[r²SCAN+rVV10//rev-vdW-DF2] NO overlayer on the Al/Cu-terminated η2-CuAl(001) surface, indexed with b < c < a, in-plane cell area 1.23 nm² (remark: not checked against measurements; the surface itself rearranges): average adsorption energy per adsorbate at a coverage of 4.1 nm⁻² (negative if bound) = -2.65 eV
[optB88-vdW//rev-vdW-DF2] PF3 overlayer on Rh(100), in-plane cell area 1.16 nm²: average adsorption energy per adsorbate at a coverage of 6.0 nm⁻² (negative if bound) = -1.48 eV, average adsorption energy per adsorbate at a coverage of 6.9 nm⁻² (negative if bound) = -1.18 eV
[RPBE//rev-vdW-DF2] adlayer of tmeda on Al-terminated Ni2Al3(10-11), 1.21 nm² cell, tmeda: tetramethylethylenediamine (remark: not checked against measurements): average adsorption energy per adsorbate at a coverage of 0.8 nm⁻² (negative if bound) = -0.19 eV, average adsorption energy per adsorbate at a coverage of 1.7 nm⁻² (negative if bound) = 0.08 eV, average adsorption energy per adsorbate at a coverage of 2.5 nm⁻² (negative if bound) = 0.20 eV
[r²SCAN+rVV10//rev-vdW-DF2] an adlayer of iPr-dad on Al-terminated NiAl(100), 1.49 nm² cell, iPr-dad: 1,4-diisopropyl-1,4-diazabutadiene (remark: not checked against measurements): average adsorption energy per adsorbate at a coverage of 0.7 nm⁻² (negative if bound) = -4.37 eV, average adsorption energy per adsorbate at a coverage of 1.3 nm⁻² (negative if bound) = -4.34 eV, average adsorption energy per adsorbate at a coverage of 2.0 nm⁻² (negative if bound) = -3.93 eV
[optB88-vdW//rev-vdW-DF2] CH3 overlayer on Ir(100), in-plane cell area 1.19 nm² (remark: at best metastable in rev-vdW-DF2; a forced packing, past saturation; lies above a mixture of thinner and denser layers in rev-vdW-DF2): average adsorption energy per adsorbate at a coverage of 12.6 nm⁻² (negative if bound) = -1.39 eV
[r²SCAN+rVV10//rev-vdW-DF2] adlayer of cod on Al/Cu-terminated θ-CuAl2(101), 1.41 nm² cell, cod: 1,5-cyclooctadiene (remark: not checked against measurements; at best metastable in rev-vdW-DF2; a forced packing, past saturation): average adsorption energy per adsorbate at a coverage of 4.3 nm⁻² (negative if bound) = -0.10 eV